{"formula": "isolated slab with 8 metal-atom layers built from bulk P42/nmc HfO2 in the (112) orientation", "case": "indexed on a 3.6 × 3.6 × 5.2 Å cell, with 3 × (O replaced by 2 F) on each face per 36 Å² cell", "xc": "r²SCAN+rVV10", "remark": "not checked against measurements; it may have no barrier to the lower form; only metastable", "surface energy (mean of both faces, relative to the crystal and free HF and H2O at 0 K) [J/m²]": -0.97, "energy relative to the bulk monoclinic (P21/c) phase and free HF and H2O at 0 K [meV per cation]": -147.9, "energy above the lowest structure found for this film [meV per cation]": 60, "magnitude of the difference between its faces' vacuum levels [eV]": 0.05}
{"formula": "isolated slab with 8 metal-atom layers built from bulk P42/nmc Hf0.5Zr0.5O2 in the (100) orientation", "case": "indexed on a 3.6 × 3.6 × 5.2 Å cell, Hf and Zr in alternate planes, with 1 × (O added as a peroxide) on each face per 37 Å² cell", "xc": "PBEsol on r²SCAN+rVV10 geometries", "remark": "not checked against measurements; it may have no barrier to the lower form; only metastable", "surface energy (mean of both faces, relative to the crystal and free O2 at 0 K) [J/m²]": 1.50, "energy relative to the bulk monoclinic (P21/c) phase and free O2 at 0 K [meV per cation]": 540.6, "magnitude of the difference between its faces' vacuum levels [eV]": 0.03}